We ran DFT-r2SCAN on a molecule of O₂ occupying an interstice of a low-density amorphous InGaZnO₄ network (mass density 5.53 g/cm³) (charge -1, as a superoxide ion, with O bonded to In at 2.32 Å, In at 2.36 Å, and O bonded to Zn at 2.22 Å) (remark: a learned potential made the glass) and found that its O–O bond distance is 1.324 angstrom, its ω_max of the defect (harmonic, host fixed) is 1180 1/cm and its mean QTAIM charge of those O atoms is -0.39 e.